rutile TiO2 codoped with 1 W_Ti and 2 N_O per 16 f.u., lowest-total-energy arrangement found, relaxed lattice and positions, Fmm2, b ≥ a in ideal rutile axes, uniform single domain at 0 K, cell held fixed by LDA (remark: the same calculation in r2SCAN+rVV10 missed its lab check; functionals disagree over twofold along one direction; the cell is polar, so this may be a frozen ferroelectric's response; undoped rutile TiO2 comes out much too soft) -> smallest principal value of the zero-frequency dielectric tensor 162, intermediate principal value of the static permittivity tensor 290, largest principal component of the total (electronic + ionic) static dielectric tensor 310
Ruddlesden-Popper-type Sr4Ti3O10 with hafnium substituting for 2 of the titanium atoms in 2 formula units, lowest-energy arrangement found, stress-free relaxation, SG P21/c, a ≤ b per the ideal Ruddlesden-Popper cell, single domain at 0 K with strain fixed by GGA-PBEsol (remark: the same calculation in r2SCAN+rVV10 missed its lab check; the Ruddlesden-Popper cell can't hold tilts that may lower it; functionals disagree over twofold along one direction) -> smallest principal value of the zero-frequency dielectric tensor 26.9, intermediate principal value of the static permittivity tensor 84.7, largest principal component of the total (electronic + ionic) static dielectric tensor 102
rutile-type TiO2 incorporating 3 B on the Ti sublattice and 1 B in the interstices per 16 formula units, most stable configuration found, fully relaxed cell, P1 symmetry, parent rutile axes a ≤ b, monodomain response at 0 K and fixed strain by LDA (remark: the same calculation in r2SCAN+rVV10 missed its lab check; the rutile cell can't hold a distortion that may lower it; the cell is polar, so this may be a frozen ferroelectric's response; undoped rutile TiO2 comes out much too soft) -> smallest principal value of the zero-frequency dielectric tensor 42.2, intermediate principal value of the static permittivity tensor 49.5, largest principal component of the total (electronic + ionic) static dielectric tensor 75.8
anatase-phase TiO2 in which 1 Gd and 1 Ta replace Ti atoms in a cell of 16 formula units, most stable of the configurations tested, unstressed P1 structure, axes as in ideal anatase with a ≤ b, single-domain constant-strain values at 0 K by LDA (remark: the same calculation in r2SCAN+rVV10 missed its lab check; a very soft mode makes the permittivity uncertain along one axis; the cell is polar, so this may be a frozen ferroelectric's response) -> smallest principal value of the zero-frequency dielectric tensor 25.9, intermediate principal value of the static permittivity tensor 47.8, largest principal component of the total (electronic + ionic) static dielectric tensor 94.1
perovskite BaZrO3 with 1 La for Ba and 1 N for O in 8 formula units, lowest arrangement found, stress-free, space group P1, pseudocubic axes a ≤ b ≤ c, single domain at 0 K and fixed strain by GGA-PBEsol (remark: the same calculation in r2SCAN+rVV10 missed its lab check; a very soft mode makes the permittivity uncertain along one axis; functionals disagree on whether it's polar; the cell is polar, so this may be a frozen ferroelectric's response) -> smallest principal value of the zero-frequency dielectric tensor 46.7, intermediate principal value of the static permittivity tensor 49.2, largest principal component of the total (electronic + ionic) static dielectric tensor 74.3
Y-doped, O-deficient anatase TiO2 (2 Y_Ti + 1 V_O in 24 f.u.), most stable ordering found, relaxed to zero stress, space group Pm, a ≤ b in the parent anatase cell, single domain at 0 K, clamped lattice by r2SCAN+rVV10 with PBEsol's Born charges and ε∞ (remark: this method missed its lab check; functionals disagree over twofold along one direction; the cell is polar, so this may be a frozen ferroelectric's response) -> smallest principal value of the zero-frequency dielectric tensor 24.8, intermediate principal value of the static permittivity tensor 52.2, largest principal component of the total (electronic + ionic) static dielectric tensor 56.5
BaTiO3 perovskite (2 N_O + 1 O vacancy per 8 f.u.), lowest-energy configuration found, zero stress, space group P1, pseudocubic axes a ≤ b ≤ c, single-domain response at 0 K and constant strain by LDA (remark: the same calculation in r2SCAN+rVV10 missed its lab check; a very soft mode makes the permittivity uncertain along one axis; functionals disagree over twofold along one direction; the cell is polar, so this may be a frozen ferroelectric's response) -> smallest principal value of the zero-frequency dielectric tensor 45.7, intermediate principal value of the static permittivity tensor 83.6, largest principal component of the total (electronic + ionic) static dielectric tensor 830
perovskite SrHfO3 with 1 Zn and 2 Nb both substituting for Hf per 8 formula units, lowest-energy ordering found, zero-stress cell, space group P-1, pseudocubic lattice parameters a ≤ b ≤ c, single domain at 0 K under fixed strain by GGA-PBEsol (remark: the same calculation in r2SCAN+rVV10 missed its lab check) -> smallest principal value of the zero-frequency dielectric tensor 36.1, intermediate principal value of the static permittivity tensor 39.3, largest principal component of the total (electronic + ionic) static dielectric tensor 47.1
perovskite SrZrO3 with 1 Sc for Zr and 1 Ta for Zr in 8 formula units, lowest arrangement found, stress-free, space group P-1, pseudocubic axes a ≤ b ≤ c, single domain at 0 K and fixed strain by LDA (remark: the same calculation in r2SCAN+rVV10 missed its lab check) -> smallest principal value of the zero-frequency dielectric tensor 32.1, intermediate principal value of the static permittivity tensor 34.4, largest principal component of the total (electronic + ionic) static dielectric tensor 35.9